DFT results

formula  symmetry  theory  result
FeNNi<sub>2</sub>Zn  P4/mmm, No. 123  r2SCAN  mean atoms-in-molecules (AIM) basin volume for Fe 10.5 Å³; mean atoms-in-molecules (AIM) basin volume for Ni 10.9 Å³; mean atoms-in-molecules (AIM) basin volume for Zn 12.7 Å³; mean atoms-in-molecules (AIM) basin volume for N 7.9 Å³
CuK<sub>3</sub>O<sub>2</sub>  P4<sub>1</sub>2<sub>1</sub>2, No. 92  r2SCAN  mean atoms-in-molecules (AIM) basin volume for K 20.3 Å³; mean atoms-in-molecules (AIM) basin volume for Cu 21.4 Å³; mean atoms-in-molecules (AIM) basin volume for O 19.1 Å³
CaCeAs2  R-3m  r²SCAN+rVV10  mean atoms-in-molecules (AIM) basin volume for Ca 14.4 Å³; mean atoms-in-molecules (AIM) basin volume for Ce 20.4 Å³; mean atoms-in-molecules (AIM) basin volume for As 35.1 Å³
C16H16O2S  P-1  r²SCAN+rVV10  mean atoms-in-molecules (AIM) basin volume for C 10.1 Å³; mean atoms-in-molecules (AIM) basin volume for H 6.2 Å³; mean atoms-in-molecules (AIM) basin volume for O 16.8 Å³; mean atoms-in-molecules (AIM) basin volume for S 22.8 Å³
C<sub>9</sub>H<sub>8</sub>N<sub>2</sub>O<sub>7</sub>  Fdd2, No. 43  r²SCAN+rVV10  mean atoms-in-molecules (AIM) basin volume for C 6.7 Å³; mean atoms-in-molecules (AIM) basin volume for H 5.8 Å³; mean atoms-in-molecules (AIM) basin volume for O 16.0 Å³; mean atoms-in-molecules (AIM) basin volume for N 9.9 Å³
SrLa3Pt8  R3m  r2SCAN  mean atoms-in-molecules (AIM) basin volume for Sr 16.2 Å³; mean atoms-in-molecules (AIM) basin volume for La 19.7 Å³; mean atoms-in-molecules (AIM) basin volume for Pt 20.5 Å³
Au<sub>5</sub>Mg<sub>6</sub>Pd  Immm, No. 71  r2SCAN  mean atoms-in-molecules (AIM) basin volume for Mg 5.6 Å³; mean atoms-in-molecules (AIM) basin volume for Pd 26.1 Å³; mean atoms-in-molecules (AIM) basin volume for Au 29.2 Å³
C<sub>8</sub>H<sub>12</sub>Br<sub>4</sub>CuN<sub>6</sub>  P2<sub>1</sub>/c, No. 14  r²SCAN+rVV10  mean atoms-in-molecules (AIM) basin volume for Cu 12.2 Å³; mean atoms-in-molecules (AIM) basin volume for C 8.5 Å³; mean atoms-in-molecules (AIM) basin volume for N 14.1 Å³; mean atoms-in-molecules (AIM) basin volume for H 4.2 Å³; mean atoms-in-molecules (AIM) basin volume for Br 35.3 Å³